First-principles data

amorphous Al2O3 with 7.2 OH per nm², Mo(C6H6)2 adsorbed on a full inhibitor layer of acetic acid (bound by AcOH + OH* → C2H3O2* + H2O; 5.4 per nm²), less one molecule per cell,, 1.11 nm² cell; transition-state theory on optB88-vdW//r2SCAN+rVV10 (remark: not checked against measurements; a structure isn't fully relaxed; one patch of a glass that a learned potential made; the reference layer relaxed to a lower form; the slab has a lower form; with estimated vibrations); Arrhenius activation energy of molecular desorption at 250 °C: 0.88 eV; log10 of the rate constant for non-dissociative desorption in s⁻¹ at 150 °C: 5.9; log10 of the rate constant for non-dissociative desorption in s⁻¹ at 250 °C: 7.9; log10 of the rate constant for non-dissociative desorption in s⁻¹ at 350 °C: 9.3
hafnium incorporated at one Si lattice site 0.5 Å beneath the Si-terminated (112) surface of MoSi2 (tetragonal); RPBE on rescaled rev-vdW-DF2 geometries (remark: the same calculation in rev-vdW-DF2 missed its lab check on pure metals); substitution energy of Hf for Si relative to bulk Hf and bulk Si: 0.12 eV; energy change on moving the impurity to this site from an equivalent site 4.4 Å below the surface: -1.04 eV